{"compound": "SnO", "space_group": "No. 29", "method": "rev-vdW-DF2", "calculated E_gap [eV]": 1.71, "experiment": "SnO (P4/nmm): band gap = 0.7 eV"}
{"compound": "Ca₂CrNbO₆ (010) surface", "space_group": "No. 14", "system": "8.2 Å thin film", "method": "HSE12", "remark": "not the ground state", "calculated E_gap [eV]": 3.62}
{"compound": "LaPd₄Sn₂ (100) surface", "space_group": "No. 136", "system": "12.0 Å thin film", "method": "GGA-PBEsol", "specific surface energy [J/m^2]": 1.45}
{"compound": "AuCuF₆ (010) surface", "space_group": "No. 14", "system": "13.8 Å thin film", "method": "r2SCAN meta-GGA", "workfunction [eV]": 8.66}
{"compound": "CdSn₄Se₅ (100) surface", "space_group": "No. 87", "system": "9.3 Å thin film", "method": "r2SCAN meta-GGA", "specific surface energy [J/m^2]": 0.25}
{"compound": "CaPdAuAg (100) surface", "space_group": "No. 119", "system": "4.2 Å thin film", "method": "optB88-vdW", "remark": "doubtful: it includes the strain energy of another functional's geometry", "specific surface energy [J/m^2]": 1.07}
{"compound": "NiAuSnSb (112̄0) surface", "space_group": "No. 156", "system": "6.2 Å thin film", "method": "HSE06 hybrid DFT", "electronic density of states near the Fermi level (within about 0.2 eV) [states/eV per atom]": 0.482}
{"compound": "Ge₂Te₂S (100) surface", "space_group": "No. 36", "system": "7.7 Å thin film", "method": "BEEF-vdW", "remark": "doubtful: it includes the strain energy of another functional's geometry", "specific surface energy [J/m^2]": 0.10}
{"compound": "WRu₃ (100) surface", "space_group": "No. 139", "system": "7.6 Å thin film", "method": "GGA-PBEsol", "workfunction [eV]": 4.83}
{"compound": "RbZnP", "space_group": "P63/mmc", "system": "(11-20) surface, 6.1 Å film", "method": "r2SCAN meta-GGA", "CBM depth below vacuum [eV]": 2.35}
{"compound": "PtCu2Al", "space_group": "P4/mmm", "system": "neutral Cu vacancy, 32-atom cell", "method": "GGA-PBEsol", "electronic density of states near the Fermi level (within about 0.4 eV) [states/eV per atom]": 0.355}
{"compound": "Cd3HgS2Se2", "space_group": "R3m", "system": "(11-20) surface, 4.2 Å film", "method": "HSE06 hybrid DFT", "⟨dNN⟩ [Å]": 2.505, "slab thickness d between the centres of the outermost atoms [Å]": 2.687, "minimum nearest-neighbour distance [Å]": 2.452}
{"compound": "RuPb₂", "space_group": "No. 123", "method": "r2SCAN meta-GGA", "cell length a [Å]": 4.743, "lattice parameter c [Å]": 3.225, "mass density [g/cm^3]": 11.80, "⟨dNN⟩ [Å]": 2.868, "mean nearest-neighbour (NN) distance of lead for a coordination number of 10 [Å]": 3.133}
{"compound": "SrPtAuIn", "space_group": "No. 160", "system": "zinc substitutional on indium (Zn_In), 1/8 substitution", "method": "GGA-PBEsol", "remark": "doubtful: the average over energy may be far from the value at the Fermi level itself, and can even change the other way", "electronic density of states near the Fermi level (within about 0.4 eV) [states/eV per atom]": 0.395}
{"compound": "strontium scandate", "space_group": "Fd-3m", "system": "Hg substitutional on Sc, sublattice concentration 1/8", "method": "PET-OMat-S (machine-learned potential)", "substitution energy [eV]": 9.06}
{"compound": "Cu₆Zn₆In", "space_group": "No. 12", "system": "neutral antisite copper on the zinc sublattice (Cu_Zn) (site 3 of 3), 26 atoms/cell", "method": "HSE06 hybrid DFT", "electronic density of states near the Fermi level (within about 0.4 eV) [states/eV per atom]": 0.197}